DFT results

Q: What does r2SCAN give for LiAgCrO4 (No. 63)?
A: The formation enthalpy is -1.6 eV per atom.

Task: estimate the HSE06 result for Tl3AsS3 (R3m).
Answer: calculated minimum direct band gap 1.50 eV

Task: estimate the PBEsol result for Li2CoS2 (No. 24).
Answer: formation enthalpy -0.8 eV per atom

Task: estimate the r2SCAN result for Sr6NiZn3 (No. 12).
Answer: formation enthalpy -0.1 eV per atom